vdW-DF-C09 gives LaFBrI (R3m) a formation energy from the elements of -3.15 eV atom⁻¹.
DFT-r2SCAN gives K₂Ca₂PAs (P4mm) a formation energy from the elements of -1.00 eV atom⁻¹.
DFT-PBEsol gives SrYAgSe3 (Cmcm) a formation energy from the elements of -1.53 eV atom⁻¹.
PET-OMAD-S (machine-learned potential) predicts that Sn₂Si₇Ge (Cm) has a formation energy from the elements of 0.08 eV atom⁻¹.